Simulation summary

- In2Ga2Se3Te [No. 8], (100) biaxial strain, ε = -1%: LDA volume per atom 27.0 Å^3/atom
- AgSnSb [No. 216]: PET-OMAD-S (machine-learned potential) volume per atom 25.4 Å^3/atom
- La2GaAl2Sn [No. 38]: r²SCAN volume per atom 25.8 Å^3/atom
- Li5InO4 [P2/m]: PBEsol volume per atom 9.2 Å^3/atom